Calculated properties

Calculations on a surface Si atom (bonded to H and 2 Si, and to F of the adsorbate; 1.5 Å below the adsorbate-free surface's top heavy atom) beside reacted F2 (split into 2 × F (on Si)) on Si(100)(2×1) with 0.5 ML OH and 0.5 ML H paired on each dimer, with OH confined to one side of the row (adsorbate coverage of 0.85 per nm²) with r²SCAN+rVV10 (remark: other products may be lower) yield a bonded Si–H distance of 1.49 Å, a Si–Si bond length of 2.35 Å and a distance from surface Si to the bonded F atom of the adsorbate of 1.60 Å. Calculations on an O atom (of a hydroxyl; neighbours Ga at 1.91 Å (which has 4 O), In at 2.21 Å (6 O); H at 0.974 Å; 0.97 Å from the defect) at interstitial H (charge -1; as a hydroxyl; nearest metals Ga at 2.5 Å, Ga at 2.7 Å, In at 2.7 Å, Zn at 2.7 Å and Ga at 2.8 Å) in amorphous form of InGaZnO4 with HSE06 ΔSCF on r²SCAN geometries (remark: a learned potential made the glass; it may ionize in a larger cell; metals trap two of the electrons, and in HSE06 such forms are almost never as stable as charge +1; includes a lasting rearrangement of the glass; without the cell's charged background, about 0.2 eV higher per unit of positive charge) yield a ΔBE(O 1s) relative to the O mean in the defect-free film of 1.64 eV. Calculations on the reaction Ga (adatom) + Al (top layer) → Ga (top layer) + Al (adatom) (an adatom's exchange into the top layer) on clean AlN (10-10) (A = 1.23 nm² per surface cell) with r²SCAN+rVV10 (remark: not checked against measurements) yield a forward activation energy of 2.41 eV and a barrier for the reverse reaction of 0.71 eV. With r²SCAN+rVV10, we obtain for polar Pca2₁ ZrO2 with cation-site fractions of 6.25% Sc and 6.25% Ta (cell and ions relaxed to zero stress, single Zr28Sc2Ta2O64 SQS cell, single-domain state, 1 along the long axis, 3 along P measured from the fluorite phase) (remark: not checked against measurements) an elastic tensor component C11 of 369 GPa, an elastic tensor component C22 of 386 GPa, an elastic tensor component C33 of 374 GPa, an elastic tensor component C23 of 125 GPa, an elastic tensor component C13 of 106 GPa and an elastic tensor component C12 of 143 GPa. With harmonic transition-state theory on r²SCAN+rVV10//rev-vdW-DF2, we obtain for the Langmuir–Hinshelwood step cyclo[CCCH2CH2CHCHCH2CH](a) + O(a) → cyclo[CCCH2CH2CCHCH2CH](a) + OH(a) over Rh(211) (remark: the same calculation in rev-vdW-DF2 missed its lab check on barriers; the slab's lower magnetic state isn't used) a log₁₀(k1/s⁻¹), forward step, per site with θ = 1 for each adsorbed reactant, T = 200 °C of -3.8, a log₁₀(k1/s⁻¹), forward step, per site with θ = 1 for each adsorbed reactant, T = 300 °C of -0.8, a log₁₀(k1/s⁻¹), forward step, per site with θ = 1 for each adsorbed reactant, T = 400 °C of 1.3 and a log10 of the reverse rate coefficient in s⁻¹ per surface site at 300 °C, for unit coverages of the reacting species of -0.3. Calculations on one copper atom on a free-standing, defect-free graphene sheet (transition state for permeation through the layer) with r²SCAN+rVV10 yield a magnitude of z relative to the sheet midplane of 0.49 Å, a Bader charge of Cu of 0.71 e, a Hirshfeld atomic spin moment, Cu of 0.09 μ_B, a spin moment of the whole cell (N↑ − N↓) of 1 μ_B, a shortest Cu-C distance of 1.86 Å and an energy cost of deforming the sheet of 12.89 eV. With ωB97M-V/SMD//B3LYP-D4, we obtain for the aqueous cleavage of the Hf-O bond of Hf(OH)3-OAl(OH)2(H2O) (a cluster model of doped or mixed HfO2) by OH⁻ (3 extra explicit H2O, [etchant] = 1 M, hydrolysis pathway) (remark: this method missed its lab check; includes the metal's uptake of water; the metal may hold too few waters; forms with a further bridge, which can be much lower, were left out) an electronic energy change on forming the reactant complex from the isolated reactants of -198.9 kJ mol⁻¹, a classical barrier height for Hf–O bond rupture relative to separated reactants of -152.7 kJ mol⁻¹ and a relative electronic energy of the product complex (separated reactants set to zero) of -181.2 kJ mol⁻¹. Calculations on dissociative electron attachment to gas-phase MnI(CO)3 yielding I⁻ and Mn(CO)3 with B2GP-PLYP-D3(BJ)//ωB97X-D3(BJ) (remark: not checked against measurements; the double hybrid and the other functionals disagree; a ground state's spin is unsure; spin-contaminated) yield a thermochemical reaction threshold ΔE(0 K) of 0.83 eV. Calculations on an Al substitutional on Ge in cristobalite-like germanium diselenide (I-42d) (growth conditions chosen to minimise the dopant's formation energy, chemical potentials of -2.48 eV (Al) and -0.9 eV (Ge) referenced to the elements) with r²SCAN+rVV10 with HSE06 band edges + a polaron self-interaction correction (remark: not checked against measurements) yield a defect formation energy ΔHD,q (q = 0, EF = EV) of 0.86 eV. With ωB97M-V//ωB97X-D3(BJ), we obtain for the gas-phase dissociation AsH2(NMe2)⁺ → AsH(NMe2)⁺ + H (remark: not checked against measurements) an energy change on dissociation at 0 K of 1.86 eV. With B3LYP-D4/C-PCM, we obtain for the aqueous cleavage of the Si-N bond of SiCl(OH)2-NHSiH3 (a cluster model of nitride with leftover Cl) by H3PO4 (3 further explicit waters, etchant at 1 mol/L, associative path) (remark: this method missed its lab check; ωB97M-V's Si-N barriers are far below those from measured etch rates) an increase in Gibbs energy at 25 °C across the pair of points setting the barrier in ωB97M-V of 47.3 kJ mol⁻¹. Calculations on a C atom (in C4H8O; bonded to 3 H and C) of reacted butanal (inserted into a surface Si-O bond) on dehydrated a-SiO2 (strained, exposed Si sites, 1.4 free OH nm⁻²) (adsorbate coverage of 0.69 per nm²) with r²SCAN on r²SCAN+rVV10 geometries (remark: one small patch, and a learned potential made the glass; the surface is metastable, as it has a lower form; other products may be lower) yield a net Bader charge of the carbon atom in the ground state of 0.04 e, a q_Bader(C) with the core hole (hole charge included) of -1.10 e and a change in adsorbate Bader electron population from the ground state to the core-hole state (overestimates electron transfer) of 0.07. Calculations on Y on C's site in C (Fd-3m) (neutral, 1 unpaired electron, 1e20 defects/cm³) with HSE06 (partly with r²SCAN force constants) + T-matrix and Boltzmann transport (remark: the same calculation in r2SCAN missed its lab check; leaves out scattering by the defect's spin or reorientation; from a small supercell, whose images affect the defect strongly; rough, as an atom is too loosely held to be harmonic) yield a LTC at 300 K with a 20 nm boundary MFP of 59.7 W/(m·K), a LTC at 300 K with a 100 nm boundary MFP of 148 W/(m·K) and a LTC at 300 K with a 1000 nm boundary MFP of 252 W/(m·K). With DFT (r2SCAN), we obtain for an O atom (bonded to 3 In; to 4 In without the defect; 1.86 Å from the defect) at an O vacancy (charge +2; the missing O was bonded to 4 In; nearest metals In at 2.1 Å, In at 2.2 Å, In at 2.3 Å, In at 2.7 Å and In at 3.5 Å) in amorphous In2O3 (remark: such values missed their lab check; a learned potential made the glass; the structure isn't a minimum in HSE06; includes a lasting rearrangement of the glass) a C_Q (e²qQ/h) of ¹⁷O of 6.45 MHz and a quadrupolar asymmetry parameter ηQ of 0.26. With hybrid DFT (HSE06), we obtain for B in an interstitial position in bixbyite yttrium oxide (remark: a lower state may be missing; a further charge may be stable; this method missed its lab check) a highest thermodynamically stable charge state of 3 e and a lowest stable charge state of -1 e. Calculations on polar orthorhombic ZrO2 (space group 29) with cation-site Sr at 3.12% and compensating O vacancies on 1.56% of the O sublattice (uniform cation-plane-crossing switching path through Pbcm (oxygen crosses), (001) film, ε_biax = 0%, one quasirandom Zr31SrO63 cell) with HSE06 on r²SCAN+rVV10 geometries (remark: not checked against measurements) yield an energy barrier to polarisation reversal, ΔEb of 161.9 meV per formula unit.